DFT results

Task: estimate the r2SCAN result for CoRh₃Pt₂ in C2/m.
Answer: 3d-projected local density of states at the Fermi level per eV per cobalt atom 1.25, 4d-projected local density of states at the Fermi level per eV per rhodium atom 1.30 and 5d-projected local density of states at the Fermi level per eV per platinum atom 0.72